crystal  space group  case  method  remark  result
aqueous-phase reaction between Br₂ and Si(OH)₂(SiH₃)₂ forming SiBr(OH)₂(SiH₃) and SiH₃Br  -  undissociated molecules at 1 mol/L in pure water, no explicit solvent  DLPNO-CCSD(T)/CBS//B3LYP-D4 plus ωB97M-V/SMD solvation  checked against only a few measurements  Gibbs energy of reaction at 25 °C -303.2 kJ/mol
SiO₂ etching by aqueous OH⁻ plus N(CH₃)₄⁺ (cluster Si(OH)F₂-OSi(OH)₃, Si-O bond broken)  -  3 further explicit waters, etchant at 1 mol/L, its parts already together, associative path  PBE0-D3(BJ)/SMD//B3LYP-D4  this method missed its lab check  Gibbs energy of the reactant complex relative to the separated reactants (25 °C) -63.4 kJ/mol; Gibbs energy of the first intermediate relative to the separated reactants (adduct, 25 °C) -16.5 kJ/mol; Gibbs energy of the second transition state relative to the separated reactants (2 H transfers, 25 °C) -21.2 kJ/mol; Gibbs energy of the second intermediate relative to the separated reactants (adduct, 25 °C) -79.1 kJ/mol; Gibbs energy of the third transition state relative to the separated reactants (Si-O breaks, 25 °C) -12.2 kJ/mol; Gibbs energy of the product complex relative to the separated reactants (25 °C) -46.1 kJ/mol
α-cristobalite SiO₂(101) at a hydroxyl coverage of 4.9 nm⁻² (one OH per silanol Si)  -  reaction In-O-H* + AlMe3 → In-O-AlMe2* + CH4 (next cycle's ligand exchange; following O-H* + InMe3 → O-InMe2* + CH4 and then O-InMe2* + H2O → O-InMe(OH)* + CH4 and then O-InMe(OH)* + H2O → O-In(OH)2* + CH4; the grafted In is bonded to one O and one OH of the surface), 1.63 nm² cell  HSE06-D3(BJ)//r2SCAN+rVV10 with a ωB97M-V cluster correction  r2SCAN+rVV10 missed its lab check on barriers; the barrier counts from a state in which a bond has already changed; the starting surface has a lower form  transition-state energy (relative to the separated reactants) -1.10 eV; reverse barrier (from an intermediate) 1.42 eV
rutile titanium dioxide  -  Pt at the Ti position (PtTi), charge -1, spin 1/2, about D2h symmetry, nucleus: O with 2 Ti at 1.87 to 1.88 Å and 1 Pt at 2.08 Å, 2.08 Å from the atom with the most spin, mean of 2 alike  DD-PBE0 on HSE06 geometries  -  isotropic ¹⁷O hyperfine coupling a -78.7 MHz; axial ¹⁷O hyperfine coupling b (A∥ = a + 2b) -2.54 MHz; quadrupole coupling eQVzz/h of ¹⁷O -4.96 MHz; net spin on the atom (in its Voronoi cell) 0.040 electrons
the reaction Al(CH3)3* → Al(CH3)2* + CH3* on Al/Sc-terminated Al3Sc(111) precovered with 2.5 Me-amd per nm²  -  2.03 nm² cell, Me-amd: N,N'-dimethylacetamidinate  optB88-vdW//rev-vdW-DF2  the same calculation in rev-vdW-DF2 missed its lab check on clean surfaces' barriers; the layer rearranges into a higher form than its reference, and a lower one may exist; the barrier may be too high, as the path starts above the reactants' lowest state; the surface itself rearranges  activation barrier from the adsorbed reactant 0.69 eV
bond-breaking step Ir(CH₂CHCH₂)₃* → Ir(CH₂CHCH₂)₂(CH₂CHCH)* + H* on oxygen-precovered iridium (211), 7.7 O nm⁻²  -  1.82 nm² cell  rev-vdW-DF2  this method missed its lab check on clean surfaces' barriers; it binds differently on the clean surface  energy of the transition state less that on the clean surface, both relative to the gas 3.87 eV
O_Te + O_Te defect pair, side by side in one Te plane, in free-standing 1L 2H-MoTe₂  -  -  dielectric-dependent range-separated hybrid r2SCAN  the defect holds the carrier little better than the perfect sheet does; such values missed their lab check  transition level above valence band (-1/-2) 2.18 eV; transition level below conduction band (-1/-2) -0.28 eV; transition level relative to the vacuum level (-1/-2) -3.22 eV
bare TiN(100) + 11.2 O/nm²  -  recoil ejection of O from the surface, kick along the outward normal to the O atom, which has 2 O-Ti bonds to the surface and is outermost, 0.71 nm² cell at 0 K, one trajectory after a recoil of 10.04 eV  r2SCAN molecular dynamics  -  force pulling the O back (at 5.01 fs) 4.75 eV/Å; force pulling the O back (at 10.73 fs) 5.72 eV/Å; force pulling the O back (at 16.65 fs) 3.28 eV/Å; force pulling the O back (at 25.47 fs) 2.23 eV/Å; force pulling the O back (at 36.48 fs) 1.40 eV/Å; force pulling the O back (at 49.93 fs) 0.67 eV/Å
amorphous InZnO_x (In/Zn = 1/1)  -  O atom (bonded to 3 In; to 4 In without the defect; 3.93 Å from the defect) at interstitial H (charge -1; as H on metal; nearest metals In at 1.9 Å, In at 2.0 Å, In at 2.6 Å, In at 3.2 Å and In at 3.5 Å)  DFT-r2SCAN  such values missed their lab check; a learned potential made the glass; usually not the lowest form at this charge  quadrupole coupling C_Q of ¹⁷O 3.23 MHz; field-gradient asymmetry η 0.71
hydroxylated monoclinic ZrO₂(1̄11) slab with 2.3 terminal OH, 2.3 bridging OH and 2.3 H₂O per nm² of surface  -  etch step *Zr + *OH + HF(g) + H2O(g) → *Zr-F + H2O(g) + H2O(g) (HF turning OH into H2O, with H2O as the proton's relay), 1.33 nm² cell  r2SCAN+rVV10  not checked against measurements; no saddle was found; the barrier from the intact adsorbed state is unknown  activation barrier (from the start of the path) 0.00 eV
diffusion of the pair of substitutional Si and a vacancy on Hf sites along the (100) twin boundary in monoclinic HfO2  -  charge -4  DD-PBE0  the same calculation in r2SCAN missed its lab check; no finite-size charge correction  migration barrier (along [010]) 4.29 eV; migration barrier (along [001]) 4.06 eV; migration barrier in the easiest direction minus the bulk's -0.22 eV
step Nb(CH₃)₃Cl₂* + Si* → Nb(CH₃)₃Cl* + SiCl* on Si-terminated NbSi₂(101̄2) at a pre-existing Si coverage of 13.7 per nm²  -  1.53 nm² cell  optB88-vdW//rev-vdW-DF2  the same calculation in rev-vdW-DF2 missed its lab check on clean surfaces' barriers; the layer has a lower arrangement that the search missed; the surface itself rearranges  energy of the transition state less that on the clean surface, both relative to the gas 1.07 eV
zinc-blende silicon carbide  -  complex formed by a Si monovacancy and P at the Si position (VSi–PSi), 3C polytype, charge 0, Cs symmetry, atom: the defect's P, with 4 C as neighbours  HSE06 at r2SCAN's lattice  the ground state's spin is unsure  single-atom (Einstein) wavenumber (stiffest axis, with all other atoms held) 532 cm-1
BP  F-43m  in shear on (111) along [11-2], other stresses relaxed  DFT-r2SCAN  -  strain normal to the plane (at 21% shear strain) 0.9 %; strain normal to the plane (at 24.5% shear strain) 1.0 %; strain normal to the plane (at 28% shear strain) 1.1 %; strain normal to the plane (at 31.5% shear strain) 1.2 %; strain normal to the plane (at 35% shear strain) 1.3 %; strain normal to the plane (at 38.5% shear strain) 1.3 %
amorphous In-Ga-Zn oxide (In:Ga:Zn = 1:4:1)  -  In atom (bonded to 5 O; to 6 O without the defect; 2.60 Å from the defect) at an O vacancy (charge 0; the missing O was bonded to 3 In and 1 Ga; nearest metals Ga at 1.6 Å, In at 1.8 Å, In at 2.6 Å, In at 2.7 Å and Ga at 3.2 Å)  DFT-r2SCAN  not checked against measurements; a learned potential made the glass; with the core hole its sign may differ  initial-state In 1s binding-energy shift (relative to its element's mean in the defect-free film) 0.00 eV; initial-state In 1s binding-energy shift (relative to the same atom without the defect) 0.30 eV
the reaction Al(N(CH3)2)2(Cp)* → Al(N(CH3)2)(Cp)* + N(CH3)2* on Al/Co-terminated CoAl(110)  -  -  harmonic transition-state theory on rev-vdW-DF2  this method missed its lab check on barriers; an adsorbate's ring lies on the surface, and has nearly left its metal  log10 of the backward rate constant in s⁻¹ (300 °C, per site at unit coverages) 6.4